{"formula": "reaction RuO(chd)* → Ru(chd)* + O* on Ru(10-15) precovered with 11.8 O per nm²", "case": "1.35 nm² cell, chd: 1,3-cyclohexadiene", "xc": "harmonic transition-state theory on rev-vdW-DF2", "remark": "this method missed its lab check on clean surfaces' barriers; the layer rearranges into a higher form than its reference, and a lower one may exist; an adsorbed state may be short-lived; the search may have missed a lower arrangement of the layer; may be too fast, as any rise to the separated fragments isn't counted", "decadic logarithm of the forward rate coefficient in s⁻¹ at 200 °C": 11.8, "decadic logarithm of the forward rate coefficient in s⁻¹ at 300 °C": 12.0, "decadic logarithm of the forward rate coefficient in s⁻¹ at 400 °C": 12.1}